B8O (Cm, monoclinic) by r²SCAN => ρ 2.57 g/cm³, ΔE vs. competing phases 20 meV per atom, cohesive energy E_c 6.38 eV per atom
Ag2BeSnTe4 (I-4, tetragonal) by r²SCAN => ρ 5.84 g/cm³, ΔE vs. competing phases -4 meV per atom, cohesive energy E_c 2.98 eV per atom
Ta5N6 (P63/mcm, hexagonal) by r²SCAN => ρ 13.53 g/cm³, ΔE vs. competing phases 17 meV per atom, cohesive energy E_c 7.50 eV per atom, N(E_F) 0.35 per eV per atom
Ti3NbAu2C2 (P3m1, trigonal) by r²SCAN => ρ 9.62 g/cm³, ΔE vs. competing phases 39 meV per atom, cohesive energy E_c 5.99 eV per atom, N(E_F) 0.71 per eV per atom